Simulation summary

[revPBE] In2AlN3 in P-3m1: CBM effective mass = 0.19 m_e
[PBE+D3] GeSiC2 in P-6m2, ε_[1-100] = -1%, uniaxial: CBM effective mass = 0.50 m_e
[DFT-PBEsol] cubic strontium fluoride in Fm-3m, (110) in-plane biaxial strain of +0.75%: CBM effective mass = 0.51 m_e
[DFT-PBEsol] rock-salt magnesium sulfide, at 5 gigapascals: CBM effective mass = 0.34 m_e
[DFT-PBEsol] Li6BiSb in P4/mmm, superlattice with a 1 + 1 repeat: CBM effective mass = 0.34 m_e
[PW91] cristobalite-type boron phosphate in I-4, at 1.5 gigapascals: CBM effective mass = 0.58 m_e
[DFT-PBE] SnSi5 in I-4m2: CBM effective mass = 0.29 m_e
[GLLB-SC] 3C-SiC in F-43m: CBM effective mass = 0.30 m_e; vs observed: electron mass = 0.31 m_e (zincblende)